DFT results

Formula	Symmetry	System	Method	Remark	Result
pyrochlore Ca₂Nb₂O₇	-	electron carriers	HSE06 + spin-orbit coupling	-	Seebeck coefficient at 900 K and a carrier concentration of 1e+18 cm⁻³ -702 μV/K; Seebeck coefficient at 900 K and a carrier concentration of 1e+19 cm⁻³ -504 μV/K; Seebeck coefficient at 900 K and a carrier concentration of 1e+20 cm⁻³ -311 μV/K; Seebeck coefficient at 900 K and a carrier concentration of 1e+21 cm⁻³ -151 μV/K
YIr4B4	P42/n	electrons	HSE06 + spin-orbit coupling	-	Seebeck coefficient at 900 K and a carrier concentration of 1e+18 cm⁻³ 14 μV/K; Seebeck coefficient at 900 K and a carrier concentration of 1e+19 cm⁻³ 14 μV/K; Seebeck coefficient at 900 K and a carrier concentration of 1e+20 cm⁻³ 14 μV/K; Seebeck coefficient at 900 K and a carrier concentration of 1e+21 cm⁻³ 13 μV/K
Ag2ZnSnS4	I-42m	holes	r2SCAN + spin-orbit coupling	The undoped crystal's own electrons and holes change the coefficient by 10 μV/K or more up to 10¹⁸ per cm³ at 600 K and up to 10¹⁹ at 900 K, and the second set's often at heavier doping and lower temperature too. Those values, of which some even have their sign reversed, hang on the gap, and on giving electrons and holes the same relaxation time. r2SCAN usually makes a gap too narrow. HSE06 gives these bands a gap of 1.34 eV	Seebeck coefficient at 900 K and a carrier concentration of 1e+18 cm⁻³ -114 μV/K; Seebeck coefficient at 900 K and a carrier concentration of 1e+19 cm⁻³ 484 μV/K; Seebeck coefficient at 900 K and a carrier concentration of 1e+20 cm⁻³ 351 μV/K; Seebeck coefficient at 900 K and a carrier concentration of 1e+21 cm⁻³ 174 μV/K
MgHfN₂	No. 141	electron carriers	r2SCAN + spin-orbit coupling	-	Seebeck coefficient at 900 K and a carrier concentration of 1e+18 cm⁻³ -509 μV/K; Seebeck coefficient at 900 K and a carrier concentration of 1e+19 cm⁻³ -315 μV/K; Seebeck coefficient at 900 K and a carrier concentration of 1e+20 cm⁻³ -138 μV/K
AgTiO(AsO₄)	No. 15	electron carriers	HSE06 + spin-orbit coupling	-	Seebeck coefficient at 900 K and a carrier concentration of 1e+18 cm⁻³ -744 μV/K; Seebeck coefficient at 900 K and a carrier concentration of 1e+19 cm⁻³ -546 μV/K; Seebeck coefficient at 900 K and a carrier concentration of 1e+20 cm⁻³ -350 μV/K; Seebeck coefficient at 900 K and a carrier concentration of 1e+21 cm⁻³ -172 μV/K
CuGaTeSe	No. 24	hole carriers	HSE06 + spin-orbit coupling	-	Seebeck coefficient at 900 K and a carrier concentration of 1e+18 cm⁻³ 626 μV/K; Seebeck coefficient at 900 K and a carrier concentration of 1e+19 cm⁻³ 432 μV/K; Seebeck coefficient at 900 K and a carrier concentration of 1e+20 cm⁻³ 247 μV/K; Seebeck coefficient at 900 K and a carrier concentration of 1e+21 cm⁻³ 113 μV/K
NaCl-type TmSb	-	electron carriers	hybrid DFT (HSE06)	-	Seebeck coefficient at 900 K and a carrier concentration of 1e+18 cm⁻³ -13 μV/K; Seebeck coefficient at 900 K and a carrier concentration of 1e+19 cm⁻³ -13 μV/K; Seebeck coefficient at 900 K and a carrier concentration of 1e+20 cm⁻³ -15 μV/K; Seebeck coefficient at 900 K and a carrier concentration of 1e+21 cm⁻³ -24 μV/K
Ca₂ZnO₃	No. 36	hole carriers	HSE06 + spin-orbit coupling	-	Seebeck coefficient at 900 K and a carrier concentration of 1e+18 cm⁻³ 831 μV/K; Seebeck coefficient at 900 K and a carrier concentration of 1e+19 cm⁻³ 632 μV/K; Seebeck coefficient at 900 K and a carrier concentration of 1e+20 cm⁻³ 434 μV/K; Seebeck coefficient at 900 K and a carrier concentration of 1e+21 cm⁻³ 233 μV/K
BiGaO₃	No. 99	hole carriers	r2SCAN + spin-orbit coupling	-	Seebeck coefficient at 900 K and a carrier concentration of 1e+18 cm⁻³ 721 μV/K; Seebeck coefficient at 900 K and a carrier concentration of 1e+19 cm⁻³ 523 μV/K; Seebeck coefficient at 900 K and a carrier concentration of 1e+20 cm⁻³ 328 μV/K; Seebeck coefficient at 900 K and a carrier concentration of 1e+21 cm⁻³ 151 μV/K
tetragonal SrHfO₃	-	hole carriers	r2SCAN + spin-orbit coupling	-	Seebeck coefficient at 900 K and a carrier concentration of 1e+18 cm⁻³ 883 μV/K; Seebeck coefficient at 900 K and a carrier concentration of 1e+19 cm⁻³ 685 μV/K; Seebeck coefficient at 900 K and a carrier concentration of 1e+20 cm⁻³ 487 μV/K; Seebeck coefficient at 900 K and a carrier concentration of 1e+21 cm⁻³ 292 μV/K
Sr₂NbO₃N	No. 63	electron carriers	HSE06 + spin-orbit coupling	-	Seebeck coefficient at 900 K and a carrier concentration of 1e+18 cm⁻³ -575 μV/K; Seebeck coefficient at 900 K and a carrier concentration of 1e+19 cm⁻³ -376 μV/K; Seebeck coefficient at 900 K and a carrier concentration of 1e+20 cm⁻³ -180 μV/K
Pb2TiO4	Pnma	holes	HSE06 + spin-orbit coupling	-	Seebeck coefficient at 900 K and a carrier concentration of 1e+18 cm⁻³ 747 μV/K; Seebeck coefficient at 900 K and a carrier concentration of 1e+19 cm⁻³ 548 μV/K; Seebeck coefficient at 900 K and a carrier concentration of 1e+20 cm⁻³ 351 μV/K; Seebeck coefficient at 900 K and a carrier concentration of 1e+21 cm⁻³ 164 μV/K
Ca₄LaO(BO₃)₃	No. 8	electron carriers	r2SCAN + spin-orbit coupling	-	Seebeck coefficient at 900 K and a carrier concentration of 1e+18 cm⁻³ -682 μV/K; Seebeck coefficient at 900 K and a carrier concentration of 1e+19 cm⁻³ -484 μV/K; Seebeck coefficient at 900 K and a carrier concentration of 1e+20 cm⁻³ -287 μV/K; Seebeck coefficient at 900 K and a carrier concentration of 1e+21 cm⁻³ -96 μV/K
kyanite (Al₂SiO₅)	No. 2	electron carriers	HSE06 + spin-orbit coupling	-	Seebeck coefficient at 900 K and a carrier concentration of 1e+18 cm⁻³ -522 μV/K; Seebeck coefficient at 900 K and a carrier concentration of 1e+19 cm⁻³ -326 μV/K; Seebeck coefficient at 900 K and a carrier concentration of 1e+20 cm⁻³ -146 μV/K
Zn₃GaRhO₆	No. 160	electron carriers	r2SCAN + spin-orbit coupling	The undoped crystal's own electrons and holes change the coefficient by 10 μV/K or more up to 10¹⁸ per cm³ at 900 K, and the second set's often at heavier doping and lower temperature too. Those values hang on the gap, and on giving electrons and holes the same relaxation time. r2SCAN usually makes a gap too narrow. HSE06 gives these bands a gap of 2.30 eV	Seebeck coefficient at 900 K and a carrier concentration of 1e+18 cm⁻³ -436 μV/K; Seebeck coefficient at 900 K and a carrier concentration of 1e+19 cm⁻³ -302 μV/K; Seebeck coefficient at 900 K and a carrier concentration of 1e+20 cm⁻³ -128 μV/K
alpha-Hg2MoO4	C2/c	holes	HSE06 + spin-orbit coupling	-	Seebeck coefficient at 900 K and a carrier concentration of 1e+18 cm⁻³ 707 μV/K; Seebeck coefficient at 900 K and a carrier concentration of 1e+19 cm⁻³ 509 μV/K; Seebeck coefficient at 900 K and a carrier concentration of 1e+20 cm⁻³ 315 μV/K; Seebeck coefficient at 900 K and a carrier concentration of 1e+21 cm⁻³ 138 μV/K
Na₂S·5H₂O	No. 63	electron carriers	r2SCAN + spin-orbit coupling	-	Seebeck coefficient at 900 K and a carrier concentration of 1e+18 cm⁻³ -528 μV/K; Seebeck coefficient at 900 K and a carrier concentration of 1e+19 cm⁻³ -332 μV/K; Seebeck coefficient at 900 K and a carrier concentration of 1e+20 cm⁻³ -151 μV/K
ZrGe2F8	C2/m	electrons	r2SCAN + spin-orbit coupling	-	Seebeck coefficient at 900 K and a carrier concentration of 1e+18 cm⁻³ -812 μV/K; Seebeck coefficient at 900 K and a carrier concentration of 1e+19 cm⁻³ -614 μV/K; Seebeck coefficient at 900 K and a carrier concentration of 1e+20 cm⁻³ -415 μV/K; Seebeck coefficient at 900 K and a carrier concentration of 1e+21 cm⁻³ -217 μV/K
AgGeBO₄	No. 82	hole carriers	HSE06 + spin-orbit coupling	-	Seebeck coefficient at 900 K and a carrier concentration of 1e+18 cm⁻³ 850 μV/K; Seebeck coefficient at 900 K and a carrier concentration of 1e+19 cm⁻³ 651 μV/K; Seebeck coefficient at 900 K and a carrier concentration of 1e+20 cm⁻³ 453 μV/K; Seebeck coefficient at 900 K and a carrier concentration of 1e+21 cm⁻³ 253 μV/K
Sr₃Zn₂P₄	No. 12	electron carriers	HSE06 + spin-orbit coupling	-	Seebeck coefficient at 900 K and a carrier concentration of 1e+18 cm⁻³ -3 μV/K; Seebeck coefficient at 900 K and a carrier concentration of 1e+19 cm⁻³ -72 μV/K; Seebeck coefficient at 900 K and a carrier concentration of 1e+20 cm⁻³ -188 μV/K; Seebeck coefficient at 900 K and a carrier concentration of 1e+21 cm⁻³ -49 μV/K
Pb₃GeO₅	No. 4	electron carriers	r2SCAN + spin-orbit coupling	-	Seebeck coefficient at 900 K and a carrier concentration of 1e+18 cm⁻³ -640 μV/K; Seebeck coefficient at 900 K and a carrier concentration of 1e+19 cm⁻³ -442 μV/K; Seebeck coefficient at 900 K and a carrier concentration of 1e+20 cm⁻³ -251 μV/K; Seebeck coefficient at 900 K and a carrier concentration of 1e+21 cm⁻³ -98 μV/K
In₂SnTe	No. 122	electron carriers	r2SCAN + spin-orbit coupling	The undoped crystal's own electrons and holes change the coefficient by 10 μV/K or more up to 10¹⁸ per cm³ at 600 K and up to 10¹⁹ at 900 K, and the second set's often at heavier doping and lower temperature too. Those values hang on the gap, and on giving electrons and holes the same relaxation time. r2SCAN usually makes a gap too narrow. HSE06 gives these bands a gap of 0.19 eV	Seebeck coefficient at 900 K and a carrier concentration of 1e+18 cm⁻³ -83 μV/K; Seebeck coefficient at 900 K and a carrier concentration of 1e+19 cm⁻³ -116 μV/K
AgIn3Sb2Te2	P-4m2	electrons	HSE06 + spin-orbit coupling	-	Seebeck coefficient at 900 K and a carrier concentration of 1e+18 cm⁻³ -161 μV/K; Seebeck coefficient at 900 K and a carrier concentration of 1e+19 cm⁻³ -140 μV/K
beta-Ca₂SiO₄	-	hole carriers	r2SCAN + spin-orbit coupling	The holes are so heavy that they may hop rather than move in bands, which the calculation assumes	Seebeck coefficient at 900 K and a carrier concentration of 1e+18 cm⁻³ 847 μV/K; Seebeck coefficient at 900 K and a carrier concentration of 1e+19 cm⁻³ 649 μV/K; Seebeck coefficient at 900 K and a carrier concentration of 1e+20 cm⁻³ 450 μV/K; Seebeck coefficient at 900 K and a carrier concentration of 1e+21 cm⁻³ 251 μV/K
CuMg₂InS₄	No. 121	electron carriers	HSE06 + spin-orbit coupling	-	Seebeck coefficient at 900 K and a carrier concentration of 1e+18 cm⁻³ -457 μV/K; Seebeck coefficient at 900 K and a carrier concentration of 1e+19 cm⁻³ -263 μV/K; Seebeck coefficient at 900 K and a carrier concentration of 1e+20 cm⁻³ -104 μV/K
HfIr₃B₄	No. 176	hole carriers	HSE06 + spin-orbit coupling	-	Seebeck coefficient at 900 K and a carrier concentration of 1e+18 cm⁻³ 2 μV/K; Seebeck coefficient at 900 K and a carrier concentration of 1e+19 cm⁻³ 2 μV/K; Seebeck coefficient at 900 K and a carrier concentration of 1e+20 cm⁻³ 1 μV/K; Seebeck coefficient at 900 K and a carrier concentration of 1e+21 cm⁻³ -5 μV/K
Bi₃TaO₇	No. 20	electron carriers	HSE06 + spin-orbit coupling	-	Seebeck coefficient at 900 K and a carrier concentration of 1e+18 cm⁻³ -749 μV/K; Seebeck coefficient at 900 K and a carrier concentration of 1e+19 cm⁻³ -551 μV/K; Seebeck coefficient at 900 K and a carrier concentration of 1e+20 cm⁻³ -352 μV/K; Seebeck coefficient at 900 K and a carrier concentration of 1e+21 cm⁻³ -154 μV/K
Ag2S	P212121	holes	r2SCAN + spin-orbit coupling	The undoped crystal's own electrons and holes change the coefficient by 10 μV/K or more up to 10²⁰ per cm³ at 300 K, up to 10²⁰ at 600 K and up to 10²⁰ at 900 K, and the second set's often at heavier doping and lower temperature too. Those values, of which some even have their sign reversed, hang on the overlap, and on giving electrons and holes the same relaxation time. r2SCAN can close a real gap. HSE06 gives these bands a gap of 0.11 eV	Seebeck coefficient at 900 K and a carrier concentration of 1e+18 cm⁻³ -52 μV/K; Seebeck coefficient at 900 K and a carrier concentration of 1e+19 cm⁻³ -46 μV/K; Seebeck coefficient at 900 K and a carrier concentration of 1e+20 cm⁻³ 27 μV/K; Seebeck coefficient at 900 K and a carrier concentration of 1e+21 cm⁻³ 126 μV/K
Mg(IO3)2	P21	holes	r2SCAN + spin-orbit coupling	The holes are so heavy that they may hop rather than move in bands, which the calculation assumes	Seebeck coefficient at 900 K and a carrier concentration of 1e+18 cm⁻³ 860 μV/K; Seebeck coefficient at 900 K and a carrier concentration of 1e+19 cm⁻³ 662 μV/K; Seebeck coefficient at 900 K and a carrier concentration of 1e+20 cm⁻³ 464 μV/K; Seebeck coefficient at 900 K and a carrier concentration of 1e+21 cm⁻³ 267 μV/K
SrSe₂	No. 140	hole carriers	HSE06 + spin-orbit coupling	-	Seebeck coefficient at 900 K and a carrier concentration of 1e+18 cm⁻³ 576 μV/K; Seebeck coefficient at 900 K and a carrier concentration of 1e+19 cm⁻³ 379 μV/K; Seebeck coefficient at 900 K and a carrier concentration of 1e+20 cm⁻³ 194 μV/K; Seebeck coefficient at 900 K and a carrier concentration of 1e+21 cm⁻³ 71 μV/K
ThCl₄	No. 88	electron carriers	HSE06 + spin-orbit coupling	The electrons are so heavy that they may hop rather than move in bands, which the calculation assumes	Seebeck coefficient at 900 K and a carrier concentration of 1e+18 cm⁻³ -876 μV/K; Seebeck coefficient at 900 K and a carrier concentration of 1e+19 cm⁻³ -678 μV/K; Seebeck coefficient at 900 K and a carrier concentration of 1e+20 cm⁻³ -480 μV/K; Seebeck coefficient at 900 K and a carrier concentration of 1e+21 cm⁻³ -280 μV/K
Cu₂CdGeSe₃S	No. 8	hole carriers	r2SCAN + spin-orbit coupling	The undoped crystal's own electrons and holes change the coefficient by 10 μV/K or more up to 10¹⁹ per cm³ at 600 K and up to 10²⁰ at 900 K, and the second set's often at heavier doping and lower temperature too. Those values, of which some even have their sign reversed, hang on the gap, and on giving electrons and holes the same relaxation time. r2SCAN usually makes a gap too narrow. HSE06 gives these bands a gap of 0.97 eV	Seebeck coefficient at 900 K and a carrier concentration of 1e+18 cm⁻³ -103 μV/K; Seebeck coefficient at 900 K and a carrier concentration of 1e+19 cm⁻³ 68 μV/K; Seebeck coefficient at 900 K and a carrier concentration of 1e+20 cm⁻³ 326 μV/K; Seebeck coefficient at 900 K and a carrier concentration of 1e+21 cm⁻³ 167 μV/K